DFT results

Within DFT-r2SCAN, Li3SeH (Pm-3m) is found to have an E_form of -1.04 eV/atom. La3TiAl2O9 (P-3m1) (at 12 GPa) was studied in DFT-r2SCAN, where its mean atomic volume equals 10.7 Å³/atom. Pt2Ni3CoAl6 (Amm2) was studied in DFT-PBEsol, where its mean atomic volume equals 12.6 Å³/atom. VCdBr4 (C2/m) (spins parallel) was studied in PBEsol+SOC, where its total magnetic moment per atom equals 0.50 μB per atom.